Formula, Symmetry, System, Method, Remark, Result
hydroxyl-terminated α-Al₂O₃(0001) at a bridging OH coverage of 15.3 nm⁻², -, "C atom (bonded to O and 2 C; one of 6 alike) of intact adsorbed In(acac)3, at a coverage of 0.73/nm²", PBEsol ΔSCF on r2SCAN+rVV10 geometries, "not checked against measurements; less sure, as electrons probably drifted into a level that the hole pulls down", core-level C 1s binding-energy shift (relative to C bonded to O and 2 C in gaseous In(acac)3) -0.91 eV
tetragonal strontium titanate, I4/mcm, "Co_Ti defect, charge 0, spin 1/2, about C1 symmetry, nucleus: Sr with 12 O at 2.68 to 2.83 Å, 3.33 Å from the atom with the most spin", hybrid DFT (HSE06), some of the distortion may be the host's own; the isotropic part lacks core polarization, isotropic ⁸⁷Sr hyperfine coupling constant -1.71 MHz; dipolar hyperfine coupling constant T of ⁸⁷Sr (A∥ = a_iso + 2T) -0.34 MHz
protonolysis reaction Nb(CH₃)₃Cl₂(g) + HI(g) → Nb(CH₃)₂Cl₂I(g) + CH₄(g), -, -, ωB97M-V//ωB97X-D3(BJ), this method missed its lab check on activation energies, H(TS) − H(separated reactants) at 298 K on the singlet (S = 0) surface 40.4 kJ/mol
V_O in amorphous In-Ga-O (In:Ga = 3:1 at. ratio), -, avg. over sites, DD-PBE0 + transition-state theory with r2SCAN prefactors, "a learned potential made the glass; not checked against measurements; leaves out hops that are too fast for the theory, which lowers the mean", "log10(rate/s⁻¹) at T = 100 °C, vacancy migration by the lowest-barrier single hop, charge +2 5.8"
α-cristobalite SiO2(101) with 4.9 single silanols per nm², -, "band of the antisymmetric Ti-Cl stretch of Cl bonded to Ti (mixed with the bend of OH bonded to Hf and Ti; skeletal bend at Ti bonded to three Cl and two O; the lower in wavenumber of 2 such; one mode per cell) at the reacting site after the step Hf-O-H* + TiCl4 → Hf-O-TiCl3* + HCl (earlier: HfCl4 binds at O-H and loses Cl as HCl, then H2O replaces the grafted group's Cl with OH, releasing HCl (three times)), 1.6 nm² cell", DFT-PBEsol, "not checked against measurements; the product may have lower forms; rough, from few k-points", "infrared band strength per cell, summed over the two in-plane axes 29 km/mol"
third transition state in the aqueous oxidation of the Si-Si bond of SiF3-SiH3 (a cluster model of silicon) by H2O2 with NH3, -, "3 further explicit waters, etchant at 1 mol/L, its parts already together, multistep oxidation; at this point: Si-O forms, Si-Si breaks, O-O breaks and H transfer", ωB97M-V/SMD//B3LYP-D4, -, Wiberg index of the scissile Si–Si bond to the leaving group 0.63; q_IAO(central Si) 1.77 e; partial charge on the leaving silicon from intrinsic atomic orbital analysis 0.31 e
vapor-phase conversion of Al(C₂H₅)F₂ and Zn(C₂H₅)₂ into Al(C₂H₅)₂F and Zn(C₂H₅)F by exchange of ligands, -, -, collision-limit rate theory on PW6B95-D3(BJ)//ωB97X-D3(BJ), "not checked against measurements; no saddle was found, and the real rate may be far lower; one step's saddle wasn't found in DFT", upper bound on log10 k_HPL at 100 °C (k in cm³/molecule/s) -20.0; upper bound on log10 k_HPL at 200 °C (k in cm³/molecule/s) -17.8; upper bound on log10 k_HPL at 300 °C (k in cm³/molecule/s) -16.3; upper bound on log10 k_HPL at 400 °C (k in cm³/molecule/s) -15.2
monoclinic zirconia, P2₁/c, "C_O-Ga_Zr associate, charge state -3, at the O site coordinated by 4 Zr at 2.15–2.27 Å", DFT (r2SCAN), -, Bader partial charge q on one zirconium atom lying 3.9 Å from the defect center 2.66 e; Bader partial charge q on one oxygen atom lying 5.0 Å from the defect center -1.31 e